Q: What does RPBE give for Si diffusion in fcc Rh along the Σ3 (112) symmetric tilt grain boundary with tilt axis [1-10] (remark: the same calculation in r2SCAN missed its lab check)?
A: The migration energy of the Si–vacancy pair on Rh sites along [1-10] is 0.81 eV, the migration energy of the Si–vacancy pair on Rh sites along [11-1] is 0.85 eV, the Si interstitial(cy) migration barrier along [1-10] is 1.27 eV and the Si interstitial(cy) migration barrier along [11-1] is 2.16 eV.